DFT results

Task: estimate the GGA-PBEsol result for Pb4TeS3 in Pm-3m (remark: doubtful: the cell and its end members may not have kept one structure).
Answer: mixing energy relative to PbS and PbTe in the Fm-3m structure 76.00 meV/atom

Task: estimate the rev-vdW-DF2 result for Pb4Te3S in Pm-3m (remark: doubtful: the cell and its end members may not have kept one structure).
Answer: mixing energy relative to PbS and PbTe in the Fm-3m structure 58.86 meV/atom